Simulation summary

Crystal  Case  Method  Remark  Electron impact energy at maximum σ_ion [eV]
gaseous C2F3Cl  name: chlorotrifluoroethylene  binary-encounter-Bethe (BEB) theory on G0W0 levels//ωB97X-D3(BJ)  not checked against measurements  97